Calculated properties

germanium (Ge), Va(Ge)-Fᵢ associate, M_tot = 1 μ_B at q = 0, M_tot = 2 μ_B at q = -1 | HISS (remark: the spin is unsure; such barriers missed their lab check, and real ones can be far lower) | classical capture barrier from the configuration-coordinate curves (electron capture at charge 0): 0.49 eV | Marcus capture barrier (electron capture at charge 0): 0.46 eV | Marcus capture barrier (hole capture at charge -1): 0.19 eV
isolated neutral V–Rb diatomic system, head-on approach along the lowest potential curve found, at the stated c.m. energy | scalar-relativistic r2SCAN (remark: not checked against measurements) | distance of closest approach (at 1000 eV): 0.565 Å | distance of closest approach (at 3000 eV): 0.3898 Å
MoSi2 [I4/mmm], slip by [100] on (010), between atomic planes 1.60 Å apart | RPBE on r2SCAN geometries (remark: not checked against measurements) | unstable stacking fault energy (also relaxed sideways): 2061 mJ/m²
the aqueous cleavage of the Si-N bond of Si(OH)3-NHBH2 (a cluster model of SiBN) by HF with H3O⁺, 3 further explicit waters, etchant at 1 mol/L, its parts already together, associative path | ωB97M-V/SMD//B3LYP-D4 (remark: this method missed its lab check; the change with temperature is unreliable; ωB97M-V's Si-N barriers are far below those from measured etch rates) | Gibbs energy barrier at 80 °C (largest rise from the reactants or any minimum reached first): 72.8 kJ/mol | log10 of the Eyring rate per bond in s⁻¹ (80 °C, 1 mol/L of preassociated etchant): 2.1
gas-phase electron-impact dissociative ionization SnH₂(SiH₃) + e⁻ → SnH(SiH₃)⁺ (rearranged) + H + 2e⁻ | ωB97M-V//ωB97X-D3(BJ) (remark: not checked against measurements) | thermochemical threshold energy at 0 K: 9.48 eV
the gas-phase reaction TeF2 + H2O → TeF(OH) + HF | ωB97M(2)//PBE0-D3(BJ) (remark: not checked against measurements; the barrier from the reactants' complex may be much higher) | activation enthalpy at 298 K (one step, from separated reactants): 20.9 kJ/mol
MoSn₂ [P6₂22, hexagonal], r2SCAN-relaxed structure | LAK + Boltzmann transport with a constant mean free path (remark: the same calculation in r2SCAN missed its lab check; so anisotropic that a polycrystal's value can lie far from the mean) | apparent carrier density from the size of the mean Hall coefficient at 295 K: 1.09 ×10²² cm⁻³ | Hall mobility at 295 K per nm of mean free path: 1.91 cm²/(V s)
first transition state in the aqueous cleavage of the Si-H bond of Si(AsH2)(SiH3)(OH)-H (a cluster model of silicon with arsenic) by HF2⁻, 3 further explicit waters, etchant at 1 mol/L, associative path; at this point: Si-F forms | B3LYP-D4/C-PCM | Si-H distance (bond to the leaving group): 1.485 Å | magnitude of the imaginary frequency: 103 cm-1 | Si-F distance (forming bond): 2.149 Å | angle between the forming bond and the bond to the leaving group: 81 degrees
gas-phase dissociation TiF4(thf)⁺ (in loosely held pieces) → TiF4 + THF⁺, thf: tetrahydrofuran | ωB97M-V//ωB97X-D3(BJ) (remark: not checked against measurements) | dissociation energy at 0 K: 0.21 eV
SiO₂/Si(001) (model 3), Si dangling bond (backed by three Si, a model of the Pb1 centre) near the interface, 1.0 Å into the Si from interface 1, total charge 0, reaction: Si• + H2 → Si-H + H | r2SCAN + transition-state theory with a kT/h prefactor (remark: one path at one site in one model; the same calculation in HSE06 missed its lab check) | log10 of the zero-point-corrected forward rate per second (at 125 °C): -1.0 | log10 of the zero-point-corrected forward rate per second (at 400 °C): 4.9
surface decomposition of SiCl₂F* to SiClF* + Cl* on the Si termination of Mo₃Si(110) | rev-vdW-DF2 (remark: this method missed its lab check) | activation barrier from the adsorbed reactant: 0.36 eV
amorphous SiO₂ surface bearing 4.1 OH groups per nm², reaction O-H* + Mo(PhEt)2 → O-Mo(PhEt)(PhEt·H)* (Mo(PhEt)2 = bis(ethylbenzene)molybdenum) at a full inhibitor layer of trimethoxy(propyl)silane (bound by Si(nPr)(OMe)3 + H* → SiC5H13O2* + CH4O; 2.8 per nm²), less one molecule per cell,, cell footprint 1.45 nm², gas pressure set to 10 Pa | transition-state theory on HSE06-D3(BJ)//r2SCAN+rVV10 (remark: not checked against measurements; an unconfirmed saddle; one patch of a glass that a learned potential made; the slab has a lower form; with estimated vibrations) | Arrhenius activation energy of the reaction from the adsorbed state (250 °C): 1.86 eV | log10 of the rate constant of the reaction from the adsorbed state in s⁻¹ (250 °C): -5.2 | log10 of the forward rate per site in s⁻¹, ignoring the reverse reaction (250 °C): -11.7